First-principles data

r2SCAN run on Ga3AlP4 (P-43m), interstitial Ar, an ordered alloy finished: Bader charge of the Ar atom (defect charge +2) = -0.08 e, Bader charge of the Ar atom (defect charge 0) = -0.20 e